{"compound": "SbSiTe3", "space_group": "R-3", "method": "PBEsol, on the structure from r2SCAN+rVV10, of the electrons alone, at long wavelengths", "index of refraction (GGA-PBEsol)": 4.242, "birefringence Δn calculated with PBEsol": 1.073}
{"compound": "Mg3MnTe4", "space_group": "P-4m2", "method": "PBEsol, on the structure from r2SCAN, of the electrons alone, at long wavelengths", "index of refraction (GGA-PBEsol)": 2.517, "birefringence Δn calculated with PBEsol": 0.066}
{"compound": "YCr(BO3)2", "space_group": "R-3", "method": "PBEsol, on the structure from r2SCAN+U, of the electrons alone, at long wavelengths", "index of refraction (GGA-PBEsol)": 2.054, "birefringence Δn calculated with PBEsol": 0.158}
{"compound": "copper tantalum telluride", "space_group": "P-43m", "method": "PBEsol, on the structure from HSEsol, of the electrons alone, at long wavelengths", "index of refraction (GGA-PBEsol)": 3.065, "birefringence Δn calculated with PBEsol": 0.000}
{"compound": "Mn2Ti3O8", "space_group": "C2/m", "method": "PBEsol, on the structure from r2SCAN+U, of the electrons alone, at long wavelengths", "index of refraction (GGA-PBEsol)": 2.594, "birefringence Δn calculated with PBEsol": 0.228}
{"compound": "olivine lithium manganese phosphate", "method": "PBEsol, on the structure from r2SCAN+U, of the electrons alone, at long wavelengths", "index of refraction (GGA-PBEsol)": 1.824, "birefringence Δn calculated with PBEsol": 0.049, "measured": "refractive index 1.673 (lithiophilite, olivine type, at 589 nm, middle principal value, natural mineral), size of the birefringence 0.014 (lithiophilite, at 589 nm, approximate maximum birefringence)"}